1. Ca$_4$SbS$_2$Cl (I4/mmm, no. 139), lattice parameters set to Ca$_4$AsS$_2$Cl values: PET-OMAD-S (machine-learned potential) bulk modulus K 63 GPa
2. TiCr$_2$CdO$_6$ (R3, no. 146): r2SCAN meta-GGA (remark: doubtful) effective mass of electrons 3.81 m_0
3. SnPu (Fm$\bar{3}$m, no. 225): DFT (PBEsol) (remark: not the ground state) near-Fermi-level density of states (DOS, window half-width ≈ 0.2 eV) 4.938 states/eV per atom, average band velocity magnitude at E$_F$ 1.088 10⁵ m/s, spin polarization near E$_F$ 72.00 %, c$_{11}$ 161.6 GPa, c$_{12}$ 5.80 GPa, c$_{44}$ -9.68 GPa
4. ZnFe$_8$Nb$_3$ (P3m1, no. 156): SCAN+rVV10 (remark: not the ground state; doubtful: it includes the strain energy of another functional's geometry) ΔH$_f$ 0.0 eV per atom
5. KNaCdSnS4 (I-4): DFT-LDA effective mass of electrons 0.28 m_0
6. ZnCoBa$_2$Se$_6$ (Fm$\bar{3}$m, no. 225): MACE-MPA-0 (machine-learned potential) isotropic shear modulus μ (Hill approximation) 4.48 GPa, polycrystalline Young's modulus (Hill) 13.04 GPa, c$_{11}$ 67.31 GPa, c$_{12}$ 38.51 GPa, c$_{44}$ 1.48 GPa, VRH Poisson's ratio 0.455
7. C$_7$H$_{11}$NO$_5$ (P$\bar{1}$, no. 2), uniaxial [010] strain of +2%: r2SCAN+D3(BJ) distance from C to its farthest first-shell neighbor 1.401 Å, mean ε$_{trans}$ -0.546 %
8. SnGe$_6$Se$_3$Te$_4$ (R3m, no. 160), under biaxial strain of +1.5% in the (0001) plane: rev-vdW-DF2 volume per atom 27 Å³ per atom
9. Co$_2$KS$_2$ (I4/mmm, no. 139): r2SCAN meta-GGA total magnetic moment per atom 1.0 μB per atom
10. RuTlAgF$_6$ (F$\bar{4}$3m, no. 216): PBEsol+DMFT theoretical E$_{gap}$ 1.4 eV
11. SbGaO2Se (P4mm): MS2 effective mass of electrons 0.30 m_0
12. SnRb$_2$H$_5$F (I4mm, no. 107), uniaxial [100] strain of +1.5%: r2SCAN meta-GGA median ħω of optical transitions 8.051 eV, total energy per atom referenced to zero strain 0.169 meV/atom, axial stress under uniaxial loading (tensile positive) 0.311 GPa
13. ZrHf$_3$O$_8$ (Pmmm, no. 47): DFT (PBEsol) volume per atom 11 Å³ per atom
14. HgMg5Se4Te2 (P3m1): rSCAN (remark: doubtful: it includes the strain energy of another functional's geometry) ΔH$_f$ -1.1 eV per atom
15. InCs$_2$F$_5$ (P4/mmm, no. 123), under biaxial strain of -0.75% in the (001) plane: DFT (PBEsol) volume per atom 23 Å³ per atom
16. Zr2GaC (P63/mmc): DFT (PBEsol) ΔH$_f$ -0.8 eV per atom